Calculated properties

| Compound | Symmetry | Case | Method | Remark | Result |
|---|---|---|---|---|---|
| zinc nickel oxide (ZnNi₄O₅) | #71 | at T = 300 K | r2SCAN+U | - | frequency below which phonons contribute 50% of κ_L 65 cm-1; frequency below which phonons contribute 90% of κ_L 217 cm-1 |
| CaIr2Si2 | I4/mmm | - | PBEsol with spin–orbit coupling | - | ω_p 4.3 eV; v_F,rms 0.66 ×10⁶ m/s; Allen–Dynes logarithmically averaged phonon energy 22 meV; Allen–Dynes root-mean-square phonon frequency ω_2 30 meV; λ⟨(ħω)²⟩ 190 meV²; phonon energy ħω where cumulative λ(ω) reaches λ/2 19 meV |
| sodium copper phosphide (Na₂CuP) | #63 | - | HSE | - | clamped-ion dielectric permittivity ε(∞) 7.44; index of refraction 2.73; linear birefringence 0.702; reflectance R (hν < E_g) 0.215; high-frequency polarizability α_∞ 12.6 Å³ per formula unit |
| ordered Ba₀.₅Sr₀.₅Te₀.₅Se₀.₅ | #160 | at T = 300 K | r2SCAN+rVV10 | - | a-axis κ_ph within one 100 nm crystallite 3.6 W/mK; b-axis lattice thermal conductivity of a single 100 nm grain 3.6 W/mK; lattice contribution to the thermal conductivity along c within one grain of size 100 nm 3.9 W/mK |
| tellurium dioxide (TeO₂) | #26 | p-type conduction | HSE06 with spin–orbit coupling | - | 300 K Seebeck coefficient when doped to 1e+18 carriers per cubic centimeter 590 μV K⁻¹; 300 K Seebeck coefficient when doped to 1e+19 carriers per cubic centimeter 392 μV K⁻¹; 300 K Seebeck coefficient when doped to 1e+20 carriers per cubic centimeter 202 μV K⁻¹; 300 K Seebeck coefficient when doped to 1e+21 carriers per cubic centimeter 62 μV K⁻¹ |
| Ba3(PSe4)(PO4) | P-1 | - | r²SCAN | - | phonon free energy at 50 K 51 meV atom⁻¹; phonon free energy at 100 K 46 meV atom⁻¹; phonon free energy at 200 K 26 meV atom⁻¹; phonon free energy at 298 K -4 meV atom⁻¹; phonon free energy at 600 K -132 meV atom⁻¹; phonon free energy at 1000 K -358 meV atom⁻¹ |
| zinc gold gallium telluride (Zn₂AuGaTe₄) | #121 | - | r2SCAN+rVV10 | - | mean on-site interatomic force constant (IFC) for Zn 84 N/m; mean on-site interatomic force constant (IFC) for Au 56 N/m; mean on-site interatomic force constant (IFC) for Ga 128 N/m; mean on-site interatomic force constant (IFC) for Te 130 N/m |
| cubic zirconium dioxide | #225 | electron transport | r2SCAN with spin–orbit coupling | - | maximum power factor per unit relaxation time (PF/τ) at 300 K 8.7 ×10¹⁰ W/(m K² s); maximum power factor per unit relaxation time (PF/τ) at 600 K 25 ×10¹⁰ W/(m K² s); maximum power factor per unit relaxation time (PF/τ) at 900 K 56 ×10¹⁰ W/(m K² s) |
| Al1 P1 Se1 | #12 | at T = 300 K | r2SCAN+rVV10 | - | frequency below which phonons contribute 50% of κ_L 57 cm-1; frequency below which phonons contribute 90% of κ_L 144 cm-1 |
| inverse perovskite lithium barium fluoride | - | at T = 300 K | r²SCAN | - | frequency below which phonons contribute 50% of κ_L 83 cm-1; frequency below which phonons contribute 90% of κ_L 279 cm-1 |
| β-LiAsSe₂ | - | - | r2SCAN with spin–orbit coupling | The undoped crystal's own electrons and holes change the coefficient by 10 μV/K or more up to 10¹⁹ per cm³ at 900 K, and the second set's often at heavier doping and lower temperature too. Those values, of which some even have their sign reversed, hang on the gap, and on giving electrons and holes the same relaxation time. r2SCAN usually makes a gap too narrow. HSE06 gives these bands a gap of 1.21 eV | undoped Seebeck coefficient at 600 K in the density-of-states scattering model -668 μV K⁻¹; undoped Seebeck coefficient at 900 K in the density-of-states scattering model -512 μV K⁻¹ |
| LaSeF | P63/mmc | - | r²SCAN | - | frequency of the strongest Raman-active phonon 78 cm-1; percent of the area under the Raman spectrum due to the strongest band 94; scattering efficiency of the strongest Raman line 560 ×10⁻⁹ per cm per sr; total Raman scattering efficiency S 600 ×10⁻⁹ per cm per sr; average ion-clamped dielectric constant 5.78 |
| Ba2 Co1 Cu2 O2 S2 | #139 | - | r²SCAN | - | magnetic moment 0.00 μB/atom |
| Nb2 Pd1 S4 Se2 | #12 | p-type conduction | r2SCAN with spin–orbit coupling | The undoped crystal's own electrons and holes change the coefficient by 10 μV/K or more up to 10²¹ per cm³ at 300 K, up to 10²¹ at 600 K and up to 10²¹ at 900 K, and the second set's often at heavier doping and lower temperature too. Those values, of which some even have their sign reversed, hang on the overlap, and on giving electrons and holes the same relaxation time. r2SCAN can close a real gap | 900 K Seebeck coefficient when doped to 1e+18 carriers per cubic centimeter -17 μV K⁻¹; 900 K Seebeck coefficient when doped to 1e+19 carriers per cubic centimeter -17 μV K⁻¹; 900 K Seebeck coefficient when doped to 1e+20 carriers per cubic centimeter -18 μV K⁻¹; 900 K Seebeck coefficient when doped to 1e+21 carriers per cubic centimeter -17 μV K⁻¹ |
| lithium cerium oxide (Li₈CeO₆) | #148 | - | r²SCAN | - | one-dimensional rms displacement of Li atoms at 298 K 0.116 Å; one-dimensional rms displacement of Ce atoms at 298 K 0.066 Å; one-dimensional rms displacement of O atoms at 298 K 0.088 Å |
| yttrium magnesium germanide (Y₂MgGe₂) | #127 | - | r²SCAN | - | phonon energy at which the cumulative resistivity at 77 K reaches 50% of its total 17 meV |
| strontium scandate (SrSc₂O₄) | #227 | p-type conduction | HSE06 with spin–orbit coupling | - | 900 K Seebeck coefficient when doped to 1e+18 carriers per cubic centimeter 835 μV K⁻¹; 900 K Seebeck coefficient when doped to 1e+19 carriers per cubic centimeter 637 μV K⁻¹; 900 K Seebeck coefficient when doped to 1e+20 carriers per cubic centimeter 438 μV K⁻¹; 900 K Seebeck coefficient when doped to 1e+21 carriers per cubic centimeter 241 μV K⁻¹ |
| magnesium indium selenide (MgIn₂Se₄) | #166 | p-type conduction | r2SCAN with spin–orbit coupling | The undoped crystal's own electrons and holes change the coefficient by 10 μV/K or more up to 10¹⁹ per cm³ at 900 K, and the second set's often at heavier doping and lower temperature too. Those values, of which some even have their sign reversed, hang on the gap, and on giving electrons and holes the same relaxation time. r2SCAN usually makes a gap too narrow. HSE06 gives these bands a gap of 1.17 eV | maximum power factor per unit relaxation time (PF/τ) at 300 K 6.7 ×10¹⁰ W/(m K² s); maximum power factor per unit relaxation time (PF/τ) at 600 K 21 ×10¹⁰ W/(m K² s); maximum power factor per unit relaxation time (PF/τ) at 900 K 37 ×10¹⁰ W/(m K² s) |
| potassium tin chloride (KSn₂Cl₅) | #140 | - | r2SCAN+rVV10 | - | mean on-site interatomic force constant (IFC) for K 21 N/m; mean on-site interatomic force constant (IFC) for Sn 74 N/m; mean on-site interatomic force constant (IFC) for Cl 47 N/m |
| Cu2FeSnSe4 | I-42m | - | r²SCAN | - | 298 K rms displacement ⟨u_c²⟩^(1/2) of copper atoms 0.137 Å; rms displacement of Cu perpendicular to c at 298 K 0.130 Å; 298 K rms displacement ⟨u_c²⟩^(1/2) of iron atoms 0.113 Å; rms displacement of Fe perpendicular to c at 298 K 0.108 Å; 298 K rms displacement ⟨u_c²⟩^(1/2) of tin atoms 0.104 Å; rms displacement of Sn perpendicular to c at 298 K 0.101 Å |
| magnesium manganese indium sulfide (Mg₂MnIn₃S₈) | #12 | - | r²SCAN | - | average frequency weighted by the Mg partial VDOS 244 cm-1; average frequency weighted by the Mn partial VDOS 178 cm-1; average frequency weighted by the In partial VDOS 118 cm-1; average frequency weighted by the S partial VDOS 237 cm-1 |
| Fe2 Ir1 O8 Sr1 | #2 | - | r2SCAN+U | has imaginary modes; may be too low, without LO-TO splitting | upper limit of the phonon spectrum 894 cm-1 |
| PtS2 | R-3m | at 300 K | r2SCAN+rVV10 | - | a-axis κ_ph within one 100 nm crystallite 42 W/mK; b-axis lattice thermal conductivity of a single 100 nm grain 42 W/mK; lattice contribution to the thermal conductivity along c within one grain of size 100 nm 1.1 W/mK |
| rock-salt KCl | Fm-3m | electrons | r2SCAN with spin–orbit coupling | - | 300 K Seebeck coefficient when doped to 1e+18 carriers per cubic centimeter -390 μV K⁻¹; 300 K Seebeck coefficient when doped to 1e+19 carriers per cubic centimeter -201 μV K⁻¹; 300 K Seebeck coefficient when doped to 1e+20 carriers per cubic centimeter -62 μV K⁻¹ |